DFT results

crystal, symmetry, method, volume per atom [Å^3/atom]
tetragonal CdZnSiGeAs₄, No. 82, sX-LDA, 22.6
MgRu2Al3, P4/mmm, GGA-PBEsol, 14.7
orthorhombic In₄GaP₄As, No. 44, PET-OMAD-S (machine-learned potential), 24.8
monoclinic Ta₂NbTe₄, No. 6, PET-OMat-S (machine-learned potential), 26.5